AMSET without the carriers' screening of phonons (r2SCAN's bands fitted to HSE06's, with spin-orbit coupling) run on ordered In₀.₅Ga₀.₅N (No. 122) finished: hole mobility at 900 K (AMSET) = 8 cm2/V·s, p-type PF_max (AMSET, 900 K) = 28.1 μW/(cm K²), Seebeck coefficient calculated with AMSET at 900 K and a hole concentration of 10¹⁹ cm⁻³ = 551 uV/K, p-type zT_max at 900 K for an assumed κ_lat = 1.22, AMSET-calculated p-type mobility at 900 K along the axis with the second-highest mobility = 7 cm2/V·s, hole POP scattering rate at 900 K (undoped crystal) = 210.7 per ps